DFT results

crystal & symmetry & case & theory & density of states within about 0.2 eV of the Fermi energy [states/eV per atom] \\
\hline
Pd2InSb & P21/c & (0 0 1) facet, 12.3 Å thick & PBEsol & 0.399 \\
IrRh2Zn & I4/mmm & (1 0 0) facet, 3.8 Å thick & optPBE-vdW & 1.247 \\
Sc2GeSe & R-3m & (10-10) surface, 6.6 Å film & PBEsol & 0.642 \\
RuIr5 & P4/mmm & (110) surface, 7.6 Å film & r2SCAN & 1.277 \\